GGA-PBEsol run on AuScGe (100) (P4/nmm), t_film = 7.1 Å (remark: doubtful: it includes the strain energy of another functional's geometry) finished: surface formation energy = 1.02 J m-2
rSCAN run on Ga3Al2AsSb4 (Imm2), (100) surface, 8.6 Å film (remark: doubtful: it includes the strain energy of another functional's geometry) finished: surface formation energy = 0.59 J m-2